Computed values

compound & system & theory & remark & result \\
\hline
the aqueous conversion of [Ca(C4H5O6)(H2O)7]⁺ (square antiprismatic, singlet, ligand bound by 1 carboxyl O, protonated at alcohol O ×2 and carboxyl O) to [Ca(C4H5O6)(H2O)6]⁺ (capped trigonal prismatic, singlet, ligand bound by 1 carboxyl O, protonated at alcohol O ×2 and carboxyl O) & balanced by liquid water; ligand, in any protonation state: L-tartrate & LC-ωPBE-D3(BJ)/SMD//B3LYP-D4 with no outer waters & not checked against measurements & ΔG° at 25 °C -8.4 kJ/mol \\
interstitial H in amorphous In-Ga-Sn-O with an In:Ga:Sn atomic ratio of 4:1:1 & mean over sites, Fermi level at the conduction band minimum, against ½H2 & HSE06 & a learned potential made the glass; not checked against measurements; some of its traps are shallow in r2SCAN, and may ionise in a larger cell & charged-state formation energy (q = -1) 0.84 eV \\